HSE06 predicts that LiCuZnSiS4 in I-4 has a magnetic moment of 0.0 Bohr magnetons per atom.